Simulation summary

Crystal, System, Method, Remark, "Eb (positive if bound) vs. interstitial H 5.6 Å into amorphous HfO2, EF at the valence band maximum of amorphous InGaZnO4 [eV]"
Si on Hf's site with added H near the interface of amorphous HfO2 on amorphous InGaZnO4, 2.6 Å into the amorphous HfO2 from interface 1, DFT (r2SCAN), one site in one model; includes a wider rearrangement of the stack; not checked against measurements, 0.24